With r²SCAN+rVV10, we obtain for tetragonal (P42/nmc) Hf0.5Zr0.5O2 with Ga on 12.5% of the cation sites and compensating vacancies on 3.12% of the O sites (clamped to the polar phase's (111) plane at +2% biaxial strain, in its own lowest orientation, one quasi-random Hf14Zr14Ga4O62 cell) (remark: the tetragonal cell is distorted, and is tetragonal only on average) an effective coordination number of gallium of 4.4, a mean bond length around Ga of 1.920 Å, an effective coordination number of hafnium of 6.3, a mean bond length around Hf of 2.119 Å, an effective coordination number of zirconium of 6.5 and a mean bond length around Zr of 2.149 Å. With RPBE, we obtain for Ru2/Rh(111) (lowest-energy structure found, unreacted with the surface) (remark: the same calculation in r2SCAN+rVV10 missed its lab check; its magnetic state differs between methods) an island binding energy per atom with respect to well-separated adatoms (> 0 if bound) of 0.36 eV, an energy to remove one atom from the cluster as an isolated adatom of 0.73 eV, a formation energy per atom with respect to bulk metal of 1.63 eV and a binding energy per atom relative to free atoms (positive = bound) of 4.34 eV.